DFT results

MACE-MPA-0 (machine-learned potential) gives Sc3Ir2Ni (#65) a compression modulus of 144 GPa. PET-OMAD-S (machine-learned potential) predicts that MgIn3 (#221) has a compression modulus of 44 GPa. r2SCAN meta-GGA gives Mg3HfZr5 (Cm) a compression modulus of 73 GPa. DFT (PBEsol) predicts that LiMgHgSb (#216) has a compression modulus of 45 GPa. PET-OMat-S (machine-learned potential) predicts that Ga2Al2PBi3 (#38) has a compression modulus of 43 GPa. DFT (PBEsol) gives Ti3W3Ge2Si (#189) a compression modulus of 200 GPa. rVV10 gives PtTa2S3Se3 (P3m1) a compression modulus of 44 GPa. DFT (PBEsol) gives In2GaAsSb2 (#156) a compression modulus of 49 GPa. PET-OMAD-S (machine-learned potential) gives BaPtTe (P63/mmc) a compression modulus of 63 GPa. SevenNet-0 (machine-learned potential) gives SrCaZrPbO6 (#146) a compression modulus of 115 GPa. HSE06 hybrid DFT gives LaCoIrGe2 (#119) a compression modulus of 135 GPa. MACE-MPA-0 (machine-learned potential) gives Mg2InNbO6 (#146) a compression modulus of 151 GPa.